compound & symmetry & functional & total-energy difference E − E_Cmcm [meV per atom] \\
\hline
ZrSi & Fm-3m & RPA@r2SCAN & 274.7 \\